Computed values

Compound & Case & Functional & C-H distance at the transition state (a bond that the reaction forms) [Å] & In-C distance at the transition state (a bond that the reaction breaks) [Å] & N-H distance at the transition state (a bond that the reaction breaks) [Å] & Lower bound on the transition state's imaginary frequency [cm-1] \\
\hline
otherwise clean InN(10-10) surface & reaction CH3* + H* → CH4(g) (recombinative desorption) at two bonded surface atoms (In-CH3 and N-H), 1.61 nm² surface cell & r2SCAN+rVV10 & 1.37 & 2.46 & 1.42 & 1566 \\